Calculations on Ga substituting for In in TaNbIn (space group I4mm) (1 in 9) with mBEEF yield a density of states within about 0.4 eV of the Fermi level of 0.791 states/eV per atom. Calculations on a neutral Ru interstitial in Sc3RuGa2Al3 (space group P31m) (27-atom cell) with r²SCAN yield a density of states within about 0.4 eV of the Fermi level of 0.447 states/eV per atom. Calculations on a neutral Pd-on-Cu antisite (Pd_Cu) in CoPd9Cu2 (space group P4/mmm) (48-atom cell) with N12 (remark: not the ground state) yield a density of states within about 0.4 eV of the Fermi level of 1.238 states/eV per atom, a spin polarisation near the Fermi level of -26.78 % and a largest spin moment on one atom of 1.962 μB. With DFT-LDA, we obtain for Hg substituting for In in Pd7In (space group Fm-3m) (1 in 4) a density of states within about 0.4 eV of the Fermi level of 1.241 states/eV per atom. Calculations on a neutral B vacancy in Ti3B2 (space group P4/mbm) (30-atom cell) with GAM yield a density of states within about 0.4 eV of the Fermi level of 0.957 states/eV per atom. With rev-vdW-DF2, we obtain for a neutral Cu-on-Pd antisite (Cu_Pd) (site 1 of 2) in Pd6CuGa (space group P4/mmm) (32-atom cell) a density of states within about 0.4 eV of the Fermi level of 0.881 states/eV per atom. Calculations on a P dopant on a S site (P_S) (site 1 of 2) in Sc4SiS3 (space group I4/mmm) (1 in 12) with GGA-PBEsol yield a density of states within about 0.4 eV of the Fermi level of 0.340 states/eV per atom. With GGA-PBEsol, we obtain for a neutral Al-on-Ir antisite (Al_Ir) in IrCuAl2 (space group Cmme) (32-atom cell) a density of states within about 0.4 eV of the Fermi level of 0.247 states/eV per atom. With HSE, we obtain for a Zn dopant on a Cu site (Zn_Cu) in NbCuAl2 (space group P4/mmm) (1 in 8) a density of states within about 0.4 eV of the Fermi level of 0.193 states/eV per atom. Calculations on Hf2ZrFe6Al3 (space group Immm) with GGA-PBEsol yield a density of states within about 0.4 eV of the Fermi level of 1.015 states/eV per atom, a spin polarisation near the Fermi level of -47.37 %, a shear modulus (Hill average) of 100.8 GPa, a Young's modulus (Hill average) of 255.7 GPa, a highest zone-centre vibration of the computed cell of 330.7 cm⁻¹ and a largest spin moment on one atom of 0.523 μB. With GGA-PBEsol, we obtain for a neutral Fe vacancy in a sheet of FePd2O6 (36-atom cell) a density of states within about 0.4 eV of the Fermi level of 0.471 states/eV per atom, a spin polarisation near the Fermi level of -75.17 %, a net spin moment of the cell of 10 μB and a largest spin moment on one atom of 1.970 μB. Calculations on a neutral As-on-P antisite (As_P) in Y4AsP2 (space group P21/m) (28-atom cell) with rev-vdW-DF2 yield a density of states within about 0.4 eV of the Fermi level of 0.593 states/eV per atom. With GGA-PBEsol, we obtain for a neutral interstitial O atom (O_i) in Ti9VSi6 (space group P312) (32-atom cell) a density of states within about 0.4 eV of the Fermi level of 0.643 states/eV per atom. Calculations on NiAs-type aluminum phosphide with r²SCAN-L yield a density of states within about 0.4 eV of the Fermi level of 0.173 states/eV per atom. With GGA-PBEsol, we obtain for a N dopant on a S site (N_S) (site 1 of 3) in a sheet of TaWS3Se (1 in 18) a density of states within about 0.4 eV of the Fermi level of 0.472 states/eV per atom. Calculations on Mn6SiGe3 (space group R3m) with SCAN+rVV10 yield a density of states within about 0.4 eV of the Fermi level of 0.567 states/eV per atom, a spin polarisation near the Fermi level of -46.46 % and a largest spin moment on one atom of 2.772 μB. With GGA-PBEsol, we obtain for a neutral interstitial O atom (O_i) in RuCo2Ni (space group P4/mmm) (32-atom cell) a density of states within about 0.4 eV of the Fermi level of 1.379 states/eV per atom, a spin polarisation near the Fermi level of -6.02 %, a net spin moment of the cell of 31.23 μB and a largest spin moment on one atom of 1.390 μB. With HSE, we obtain for LaPd8Cu4 (space group C2/m) a density of states within about 0.4 eV of the Fermi level of 0.322 states/eV per atom. With HSE, we obtain for Se substituting for P in U2PN2 (space group P-3m1) (1 in 6) (remark: doubtful: the cells may be in different spin or electronic states, so their differences needn't come from the stated change) a density of states within about 0.4 eV of the Fermi level of 0.121 states/eV per atom. Calculations on Ti3Nb3Si4 (space group Amm2) with WC yield a density of states within about 0.4 eV of the Fermi level of 0.434 states/eV per atom. Calculations on Sc3Pt2Au (space group P4/mmm) with HSE yield a density of states within about 0.4 eV of the Fermi level of 0.445 states/eV per atom. Calculations on Ba2Pd3AuIn4 (space group C222) with MS-PBEl yield a density of states within about 0.4 eV of the Fermi level of 0.540 states/eV per atom. Calculations on a Sc dopant on a vanadium site (Sc_V) in 2H-vanadium disulfide (1 in 8) with r²SCAN+D3(BJ) yield a density of states within about 0.4 eV of the Fermi level of 0.312 states/eV per atom, a spin polarisation near the Fermi level of 30.23 %, a net spin moment of the cell of 6.032 μB and a largest spin moment on one atom of 1.046 μB. With r²SCAN, we obtain for In3Se2S2 (space group R3m) a density of states within about 0.4 eV of the Fermi level of 0.328 states/eV per atom. Calculations on an As dopant on a Se site (As_Se) in rock-salt yttrium monoselenide (space group Fm-3m) (1 in 27) with DFT-LDA yield a density of states within about 0.4 eV of the Fermi level of 0.453 states/eV per atom. Calculations on a neutral P-on-Cu antisite (P_Cu) in LaCu4AsP2 (space group P4/nmm) (32-atom cell) with GGA-PBEsol yield a density of states within about 0.4 eV of the Fermi level of 0.224 states/eV per atom. With HSE, we obtain for Ti2TaNbAl10Hg2 (space group P4mm) (middle pair) a density of states within about 0.4 eV of the Fermi level of 0.397 states/eV per atom. With r²SCAN, we obtain for a Lu dopant on a Mn site (Lu_Mn) in CrB-type manganese monoboride (8.33% Lu) a density of states within about 0.4 eV of the Fermi level of 0.383 states/eV per atom, a spin polarisation near the Fermi level of 1.40 %, a net spin moment of the cell of 23.3 μB and a largest spin moment on one atom of 2.354 μB. Calculations on MnFe2PtNi2 (space group Pm) with r²SCAN yield a density of states within about 0.4 eV of the Fermi level of 0.567 states/eV per atom, a spin polarisation near the Fermi level of -49.34 %, a shear modulus (Hill average) of 57.88 GPa, a Young's modulus (Hill average) of 152.2 GPa, a largest spin moment on one atom of 3.761 μB and a Poisson's ratio (Hill average) of 0.315. Calculations on a neutral Ir-on-Sn antisite (Ir_Sn) in U2Ir2Sn (space group P4/mbm) (30-atom cell) with DFT-LDA yield a density of states within about 0.4 eV of the Fermi level of 2.303 states/eV per atom, a spin polarisation near the Fermi level of 33.35 %, a net spin moment of the cell of 8.575 μB and a largest spin moment on one atom of 0.685 μB. Calculations on a Bi dopant on a Pt site (Bi_Pt) (next to 6 Te) in Pt2Te3 (space group C2/m) (1 in 12) with r²SCAN-L yield a density of states within about 0.4 eV of the Fermi level of 0.393 states/eV per atom. With GGA-PBEsol, we obtain for NbWRuCo5 (space group Pmm2) a density of states within about 0.4 eV of the Fermi level of 0.956 states/eV per atom.